{"formula": "EuSrSe2", "sg": "R-3m", "xc": "r2SCAN+rVV10", "remark": "the magnetic order is undecided", "maximum on-site magnetic moment [μ_B]": 6.85, "net magnetization [T]": 0.69, "modulus of the electron spin polarization P(EF) [%]": 98, "energy change from FM to the most stable non-FM ordering [meV per magnetic atom]": 3}
{"formula": "Lu2Cs3Cl9", "sg": "P-3m1", "xc": "r2SCAN meta-GGA", "net spin moment [Bohr magnetons per atom]": 0.00}